First-principles data

YInSe3 (R3m, No. 160) by perturbation theory for the dielectric response (r2SCAN) -> electronic permittivity behind the polarons 6.93
Na2ZnSnS4 (Pc) by DFT-r2SCAN -> electronic permittivity behind the polarons 4.23, static permittivity behind the polarons 7.1, mean energy of the longitudinal polar phonons 36 meV
beta-cadmium diphosphide by DFT-r2SCAN -> electronic permittivity behind the polarons 8.88, static permittivity behind the polarons 10.7, mean energy of the longitudinal polar phonons 25 meV